Task: estimate the crystal optics for second-harmonic generation (r²SCAN+rVV10's bands, shifted to HSE06's gap) result for Rb2(IO3)(NO3) (Pc) (wavelength: 800).
Answer: walk-off angle along the optimal phase-matching direction at 800 nm 1.3 deg, birefringence at 800 nm 0.150 and shortest phase-matching SHG output wavelength 293 nm